formula; case; functional; remark; core-level Si 2p3/2 binding energy (from the vacuum level of the adsorbate-free surface, calibrated to one measured line) [eV]; core-level Si 2p3/2 binding-energy shift (relative to the substrate's own line) [eV]
Si(100)-(2×1) slab with one OH at the same end of every dimer in a row and one H at the opposite end; "surface Si atom (bonded to O and 2 Si, and to F of the adsorbate; 1.5 Å below the adsorbate-free surface's top heavy atom) beside reacted SF6 (split into F4S (with no bond to the surface) and 2 × F (on Si)), at a coverage of 0.85/nm²"; HSE06 ΔSCF on r2SCAN+rVV10 geometries; "its lab check passed, but had no case like this; other products may be lower"; 105.61; 1.92